Computed values

compound  system  theory  mean length of the As–Cl bonds [angstrom]  As–water bond distance (avg.) [angstrom]  hydrogen-bond number N_HB (donor: solute, acceptor: outer waters)  number of hydrogen bonds accepted from outer-sphere water molecules
aqueous [AsCl3(H2O)]  seesaw, singlet  B3LYP-D4/C-PCM with 12 explicit outer waters  2.270  2.434  2  1